Computed values

We ran transition-state theory on optB88-vdW//r2SCAN+rVV10 on the reaction AlMe3 → AlMe2* + Me* (AlMe3 = trimethylaluminium) at a full inhibitor layer of (dimethylamino)trimethylsilane (bound by SiMe3(NMe2) → SiC5H14N* + ½ H2; 2.0 per nm²), less one molecule per cell, on bare W(110) surface (A = 1.48 nm², P = 10 Pa) (remark: not checked against measurements; with estimated vibrations) and found that its log10 of the first-order rate constant for reaction of the adsorbed species, in s⁻¹, at 250 °C is 12.1.
When the reaction MoCl5 → MoCl4* + Cl* at a full inhibitor layer of acetylacetone (enol) (bound by Hacac + OH* → C5H7O2* + H2O; 2.0 per nm²), less one molecule per cell, on a-TiO₂ with a surface OH coverage of 4.1 per nm² (surface cell area 1.46 nm²) is calculated with HSE06-D3(BJ)//r2SCAN+rVV10 (remark: not checked against measurements; one patch of a glass that a learned potential made), the ΔE_rxn (separated reactants → adsorbed products) is -1.76 eV.
We ran r2SCAN-D4/SMD//B3LYP-D4 on the aqueous cleavage of the Si-N bond of Si(NHSiH3)(NH2)2-NH2 (a cluster model of silicon nitride) by acid hydrolysis with H3O⁺ (3 further explicit waters, etchant at 1 mol/L, an alternative to the lowest path found, associative path) (remark: this method missed its lab check; ωB97M-V's Si-N barriers are far below those from measured etch rates) and found that its free energy of activation ΔG_act (25 °C, max. rise from reactants or any prior minimum) is 34.7 kJ/mol.
When a free-standing (101) film of 8 cation layers cut from polar orthorhombic (Pca21) ZrO2 (polar axis c, with 1 × (O replaced by N on the positive face and H⁺ added on the negative face) per 37 Å² cell) is calculated with HSE06 on r2SCAN+rVV10 geometries (remark: not checked against measurements), the surface energy σ (mean of both faces, relative to the crystal and free NH3 and H2O at 0 K) is 1.77 J m⁻², the ΔE vs. bulk m-phase (P21/c) and free NH₃ and H₂O at 0 K is 576.1 meV per cation, the bulk energy of the parent phase with respect to monoclinic P21/c bulk is 62.7 meV per cation and the ΔE per added surface charge pair vs. the bare slab (NH₃ consumed, H₂O released, ΔE < 0 is favorable) is -0.015 eV.
When the etch step *ReF3 + *F → ReF4(g) (the Re is an adatom, and takes F from the terrace) on Re(0001) with 8.6 F per nm² on its terrace (1.05 nm² cell) is calculated with r2SCAN+rVV10, the change in zero-point energy from initial state to transition state is -0.02 eV.
When the mean line of the regular Ti atoms inside the electrode in a stack of amorphous Ta₂O₅ sandwiched between TiN(001) electrodes with 5.2 additional O atoms/nm² is calculated with r2SCAN ΔSCF (remark: one small model of the interface), the Ti 2p3/2 core-level binding energy referenced to EF and calibrated against one experimental peak is 455.05 eV.
When monolayer HfS2 on a polar monolayer of α-In2Se3-type Ga2S3 (1×1 on 1×1 cells, the polar layer strained to fit, the polar layer's dipole towards HfS2, which lies on its fourfold side) is calculated with r2SCAN+rVV10 (remark: not checked against measurements), the binding energy per area between adjacent layers is 16.61 meV/Å^2, the perpendicular distance between facing atomic planes of neighbouring layers is 3.080 Å, the step in the planar-averaged electrostatic potential, upper vacuum minus lower is 1.536 V and the Δne (polar layer → HfS₂) is 0.64 ×10¹² cm⁻².
When one triplet O2 molecule in organosilicate glass (SiCOH) with two methyl groups to three Si (modelled as Si27C18O45H54) (at one cell's bottleneck, centred 1.81 Å from the nearest atom of the undisturbed glass, closest contact O to H 2.43 Å) is calculated with r2SCAN on r2SCAN+rVV10 geometries (remark: not checked against measurements; the glass is a bond-switching model; the search can miss sites where the gas takes an electron or reacts; what the saddle joins is unconfirmed; the top is approximate, as no saddle converged), the permeation activation energy EP (maximum along the most favorable pathway through the glass, measured from the free gas) is 0.32 eV and the diffusion activation energy ED (maximum along the most favourable pathway through the glass, measured from the most stable site) is 0.41 eV.
We ran r2SCAN+rVV10//rev-vdW-DF2 on Ti(CH₃CH(CH₂)CH₃)Br₃(ad) → TiBr₃(ad) + CH₃CH(CH₂)CH₃(ad) on Al₃Ti(110) (Al-terminated) (remark: the same calculation in rev-vdW-DF2 missed its lab check) and found that its activation energy from the adsorbed reactant is 0.45 eV.
When the aqueous cleavage of the Si-O bond of Si(OH)3-OSO2OH (a cluster model of SiO2 in sulfuric acid) by acid hydrolysis with H3O⁺ (plus 3 explicit H2O, etchant conc. 1 M, proceeding associatively) is calculated with PBE0-D3(BJ)/SMD//B3LYP-D4 (remark: this method missed its lab check; probably too high, as the hydronium must stay beside the bond), the free energy of activation ΔG_act (25 °C, max. rise from reactants or any prior minimum) is 32.8 kJ/mol and the log10(k_Eyring/s⁻¹) per bond at 25 °C with 1 mol/L etchant is 7.0.
When the Si_Hf defect in monoclinic HfO₂ [P2₁/c, #14] (N_defect = 1e20 cm^-3, charge state -2, free-carrier scattering omitted) is calculated with PBEsol (partly with r2SCAN force constants) + T-matrix and Boltzmann transport (remark: the same calculation in r2SCAN missed its lab check on dopants that give free carriers; the defect's scattering is probably a little low; the host's anharmonic force constants fit less well than usual), the average phonon-defect scattering rate at 1.5 THz due to force-constant changes only is 5.7 ns⁻¹, the average phonon-defect scattering rate at 2 THz due to force-constant changes only is 28 ns⁻¹, the average phonon-defect scattering rate at 3 THz due to force-constant changes only is 82 ns⁻¹, the average phonon-defect scattering rate at 4 THz due to force-constant changes only is 65 ns⁻¹, the average phonon-defect scattering rate at 6 THz due to force-constant changes only is 75 ns⁻¹ and the average phonon-defect scattering rate at 8 THz due to force-constant changes only is 91 ns⁻¹.
When a bilayer of WSSe (Se-W-S from the bottom) on MoSSe (S-Mo-Se from the bottom) sliding from AbA BaB to AbA CbC stacking (stacking listed bottom to top, anions in uppercase, layers strained to a common in-plane lattice constant) is calculated with HSE06-D3(BJ) on r2SCAN+rVV10 geometries (remark: not checked against measurements), the change in the vacuum-to-vacuum electric potential difference, top minus bottom is -2.9 mV and the switchable out-of-plane polarization P_2D (half the absolute change in dipole per area) is 0.013 pC/m.
We ran r2SCAN ΔSCF on r2SCAN+rVV10 geometries on a C atom (in C6H18N3Si; bonded to 3 H and N; one of 6 alike) of reacted SiH(NMe2)3 (split into C6H18N3Si (on Co) and H (on Co)) on pristine Co(0001) (adsorbed at an areal density of 1.19/nm²) (remark: its lab check passed, but had no case like this; other products may be lower; the hole is probably overscreened in this small cell; a charge-transfer final state, so the main line may lie higher) and found that its C 1s core-level binding energy relative to EF (calibrated against one experimental peak) is 286.34 eV.
When the aqueous equilibrium [Au(H2O)2]⁺ + I⁻ ⇌ [AuI(H2O)] + H2O is calculated with LC-ωPBE-D3(BJ)/SMD//B3LYP-D4 with no outer waters (remark: the same calculation in ωB97M-V/SMD missed its lab check; the method's mean absolute error on like measurements is 8.8 log units), the base-10 logarithm of the binding constant K at 25 °C is 19.2.
When O trapped at a vacancy of Ru in RuAl [Pm-3m] is calculated with r2SCAN meta-GGA (remark: not checked against measurements), the log10 of the vacancy concentration per host atom required to trap 50% of the O at 100 °C is -14.1, the log10 of the vacancy concentration per host atom required to trap 50% of the O at 400 °C is -8.2 and the log10 of the vacancy concentration per host atom required to trap 50% of the O at 800 °C is -5.5.
We ran B2GP-PLYP-D3(BJ)//ωB97X-D3(BJ) on the gas-phase dissociative electron attachment e⁻ + Sn(NMe2)4 → Sn(NMe2)3⁻ + NMe2 (remark: not checked against measurements) and found that its thermodynamic threshold energy at 0 K is 0.18 eV.
We ran RPBE//r2SCAN+rVV10 on the reaction Hf* + F* + CH4(g) → Hf(CH3)* + HF(g) at a top Hf atom (originally bonded to 6 F) on (100) HfF₄ (1.52 nm² supercell) (remark: not checked against measurements) and found that its energy change on ligand uptake is 2.38 eV.
When Zr on Ta's site in amorphous TaN (mean over sites) is calculated with RPBE on r2SCAN geometries (remark: not checked against measurements; a learned potential made the glass; some hops don't start from their lowest state; sites were chosen for an easy hop of the host's atom), the Em into a neighbouring V_Ta is 0.98 eV.
We ran ωB97M-V//ωB97X-D3(BJ) on the gas-phase dissociation GaMe3(AsH3)⁺ → GaMe2(AsH3)⁺ + CH3 (remark: not checked against measurements) and found that its E_diss at 0 K is 0.45 eV.
We ran ωB97M-V/SMD//B3LYP-D4 with no outer waters on the aqueous conversion of [BiCl(H2O)7]²⁺ (dodecahedral, singlet) to [BiCl(H2O)6]²⁺ (pentagonal bipyramidal, singlet) (water in the balanced reaction taken as liquid) (remark: not checked against measurements) and found that its standard ΔG at 25 °C is 12.3 kJ/mol.
We ran ωB97X-D3(BJ) on gaseous YCl3(NCMe)⁻ (doublet, anion of: (acetonitrile)trichloroyttrium) and found that its Y Hirshfeld charge is 0.58 e, its Hirshfeld charge on each Cl atom is -0.39 e, its Hirshfeld charge on the acetonitrile ligand is -0.43 e, its Hirshfeld spin density on Y is 0.09, its integrated spin density on each Cl atom (Hirshfeld partitioning) is 0.00 and its Hirshfeld spin population on the acetonitrile ligand is 0.90.
When a Zn atom (neighbours O at 1.93, 1.99, 2.00 and 2.01 Å; nearest metal Ga at 3.03 Å) in amorphous phase of In-Ga-Zn-O with 1:2:1 cation stoichiometry (quenched structure 1, no defects) is calculated with r2SCAN meta-GGA (remark: not checked against measurements; a learned potential made the glass), the initial-state Zn 1s core-level binding energy shift relative to the Zn average in the defect-free film is 0.04 eV.
We ran HSE06-D3(BJ)//r2SCAN+rVV10 on the reaction SiHCl* → Si* + HCl(g) (elimination from an adsorbed fragment; the group's Cl leaves with one of its own H atoms) bridging neighbouring atoms of two dimers in one row (Ge and Ge) on otherwise clean 1 ML Ge/Si(001)-(2×1) (2.36 nm² supercell) (remark: not checked against measurements; the initial surface has a lower form) and found that its energy of reaction to the separated products is 1.72 eV.
When the gas-phase abstraction Ir(acac)(CO)2 + Cl → Ir(CH3C(O)CHC(CH2)O)(CO)2 + HCl (acac: acetylacetonate) is calculated with PBE0-D3(BJ)//ωB97X-D3(BJ) (remark: the same calculation in ωB97M-V missed its lab check on transition metals' reaction enthalpies), the ΔrH(298 K) is -44.2 kJ/mol.
We ran rev-vdW-DF2 on the reaction Ta(NH2)Cp(CO)* → TaCp(CO)* + NH2* on N-terminated ε-TaN(10-11) (remark: this method puts whole depositions too far uphill) and found that its surface reaction energy ΔE, each adsorbate in its own cell is -0.66 eV.
We ran ωB97X-D3(BJ) on the transition state of the gas-phase insertion SiH(CH3)3 + SiHCl → CH3Si(CH3)2SiH2Cl (singlet path) and found that its magnitude of ν_imag is 388 cm⁻¹ and its sum of Hirshfeld charges on the atoms of the first reactant is 0.15 e.
We ran binary-encounter-Bethe (BEB) theory on Hartree-Fock orbitals with an ωB97M-V threshold on gaseous C6F5 (name: pentafluorophenyl radical) (remark: not checked against measurements; its ionization threshold is unsure) and found that its total electron-impact ionization cross section Q_ion(10 eV) is 0.000655 Å², its total electron-impact ionization cross section Q_ion(12 eV) is 0.332 Å², its total electron-impact ionization cross section Q_ion(15 eV) is 0.931 Å², its total electron-impact ionization cross section Q_ion(20 eV) is 2.22 Å², its total electron-impact ionization cross section Q_ion(30 eV) is 5.84 Å² and its total electron-impact ionization cross section Q_ion(50 eV) is 10.3 Å².
We ran CCSD(T)//ωB97X-D3(BJ) on gaseous SnMe3I (name: iodotrimethyltin) (remark: not checked against measurements) and found that its vertical IE is 8.99 eV, its IE_ad is 8.65 eV and its EA_adiab is 0.50 eV.
We ran r2SCAN+rVV10 on substoichiometric polar Pca2_1 Hf₀.₂₅Zr₀.₇₅O₂ with uncompensated oxygen vacancies occupying 3.12% of the O sublattice (0 GPa, one Zr₂₄Hf₈O₆₂ quasirandom supercell, lowest of the unconstrained ferroelectric switching paths found, 32 formula units) and found that its V/N_cation at the transition state is 33.65 Å^3 and its theoretical E_gap (at the transition state) is 1.24 eV.
When the band of the O-H stretch of OH bonded to Hf and Zr (one mode per cell) at the reacting site after the step Hf-O-H* + ZrCl4 → Hf-O-ZrCl3* + HCl (earlier: HfCl4 binds at O-H and loses Cl as HCl, then H2O replaces the grafted group's Cl with OH, releasing HCl (three times)) on α-cristobalite SiO2(101) with 4.9 single silanols per nm² (1.6 nm² cell) is calculated with DFT (PBEsol) (remark: not checked against measurements; the product may have lower forms), the IR intensity per cell with the field normal to the surface is 0.6 km/mol.
We ran PBEsol on r2SCAN geometries on Co diffusion by exchange with a vacancy in C1 Nb1 [Fm-3m, #225] (Nb-site substitutional–vacancy pair, vacancy also on the Nb site) and found that its Co magnetic moment at the saddle point is 0.0 μ_B.
When the reaction SiMe3(NHSiMe3) → SiMe3* + NHSiMe3* (SiMe3(NHSiMe3) = hexamethyldisilazane) on bare Cu(111) surface (surface cell area 0.88 nm²) is calculated with r2SCAN+rVV10 (remark: this method missed its lab check on barriers; crowded by its periodic images), the activation energy from the adsorbed state is 1.54 eV and the apparent barrier (transition state vs. separated reactants) is 0.72 eV.